Calculated properties

Within r2SCAN, the V_N–Sc_Al center in aluminum nitride (charge +1) (remark: such values missed their lab check) is found to have a N 1s BE(defective) − BE(pristine), initial state only, 2-atom mean for the lower-valued of 2 kinds of site at 2.5 Å from the defect centre of 0.32 eV, an initial-state N 1s core-level binding energy shift relative to the pristine crystal for an atom 2.5 Å from the defect center (higher value of 2 inequivalent site types at that distance) of 0.42 eV, an initial-state shift in N 1s core-electron binding energy (ΔCEBE) from its perfect-crystal value, for a single atom 2.8 Å from the defect center of 1.06 eV, a N 1s BE(defective) − BE(pristine), initial state only, 3-atom mean for the lower-valued of 2 kinds of site at 3.2 Å from the defect centre of 0.70 eV, an initial-state N 1s core-level binding energy shift relative to the pristine crystal for an atom 3.2 Å from the defect center (higher value of 2 inequivalent site types at that distance) of 0.74 eV and a N 1s ΔBE (initial state, defective minus perfect crystal, 2-atom average at 3.6 Å from the defect center) of 0.65 eV.
One N2 molecule in TiSi₂O₆ in non-crystalline form (at one cell's bottleneck, in a ring of 3 Ti, 3 Si and 6 O atoms, centred 2.08 Å from the nearest atom of the undisturbed glass, closest contact N to O 2.59 Å) was studied in r²SCAN+rVV10 (remark: a learned potential made the glass), where its length of the diffusive jump over the energy barrier equals 6.5 Å, its maximum net displacement of a glass atom in the jump over the barrier equals 0.2 Å, its ΔE‡ for that one hop from the shallower to the deeper site (coarser settings) equals 1.11 eV and its energy barrier for that single jump from its lower-energy side at coarser settings equals 1.42 eV.